crystal; space group; case; method; remark; mean lattice parameter ⟨a⟩ (host-cell basis) [angstrom]; mean lattice constant b of the host's cell [angstrom]; mean c lattice constant per host cell [angstrom]; mean host-cell angle β [deg]; mean lattice angle γ of the host cell [deg]
AlN; No. 186; periodically ordered alloy containing 1 B_Al per 4 Al lattice sites, wurtzite structure, neutral Al3BN4 cell of symmetry Cm, B fills whole (0001) planes; DFT (PBEsol); B has broken a bond, so the cell is no longer wurtzite; 3.112; 2.878; 4.873; 85.63; 117.54